First-principles data

## Sn4SSe7 [Pm]
PBE+D3(BJ) results
m$_h$* (harmonic average over directions): 0.599 mₑ

## YSc$_2$InN$_4$ [I$\bar{4}$m2, #119]
PBE results
m$_h$* (harmonic average over directions): 0.404 mₑ
G$_H$: 116.8 GPa
E$_{VRH}$: 286.0 GPa
elastic constant C$_{11}$: 304.3 GPa
elastic constant C$_{12}$: 105.1 GPa

## ordered Sc$_{0.5}$In$_{0.5}$N [R$\bar{3}$m, #166]
PBEsol results
m$_h$* (harmonic average over directions): 0.410 mₑ

## rock salt AgBr [Fm$\bar{3}$m, #225], (111)-plane biaxial strain: +1%
AM05 results
remark: doubtful
m$_h$* (harmonic average over directions): 0.539 mₑ
observed: unstrained AgBr (Fm-3m): hole mass 1.71 m_e (single crystal, polaron mass; one of two values from band anisotropy, cyclotron resonance)

## ZnSe [P63mc], on the lattice of ZnS
PBE results
m$_h$* (harmonic average over directions): 0.281 mₑ
observed: unstrained ZnSe (zincblende, F-43m): hole mass 0.6 m_e

## TiSiC$_2$ [P6$_3$mc, #186]
PBE results
m$_h$* (harmonic average over directions): 0.691 mₑ

## BiSeBr [Pnma, #62], lattice fixed to that of BiSBr
rVV10 results
m$_h$* (harmonic average over directions): 0.511 mₑ

## ordered PbZr$_{0.5}$Ti$_{0.5}$O$_3$ [Pmm2, #25], relaxed from a Pmm2 structure
r2SCAN+rVV10 results
remark: doubtful
m$_h$* (harmonic average over directions): 0.534 mₑ

## PbHf$_2$SiO$_8$ [P2, #3], lattice fixed to that of SnHf$_2$SiO$_8$
PBE results
remark: doubtful
m$_h$* (harmonic average over directions): 1.771 mₑ

## cubic CsGeBr3 [Pm-3m], at 0.5 GPa
PBE results
m$_h$* (harmonic average over directions): 0.068 mₑ

## HgZn7Te8 [Pm], +3% biaxial strain in the (010) plane, other dimensions held
PBEsol results
m$_h$* (harmonic average over directions): 0.133 mₑ
E(ε) − E(0): 16.82 meV per atom
average in-plane normal stress (+ tensile, − compressive): 3.030 GPa

## ordered Mg$_{0.25}$Zn$_{0.75}$O [Pmm2, #25]
LDA (VWN) results
remark: doubtful
m$_h$* (harmonic average over directions): 0.575 mₑ

## Zn$_2$HfSiO$_6$ [R3, #146]
vdW-DF results
m$_h$* (harmonic average over directions): 1.447 mₑ

## ordered Zn$_2$Ge$_{0.5}$Si$_{0.5}$O$_4$ [I$\bar{4}$, #82], under uniaxial strain of +1% in the [110] direction
PBEsol+D3 results
remark: doubtful
m$_h$* (harmonic average over directions): 3.140 mₑ

## HgSiNP [P3m1, #156]
rSCAN results
m$_h$* (harmonic average over directions): 0.298 mₑ

## ordered Na$_2$Mo$_{0.5}$W$_{0.5}$O$_4$ [F$\bar{4}$3m, #216]
PBEsol results
m$_h$* (harmonic average over directions): 5.065 mₑ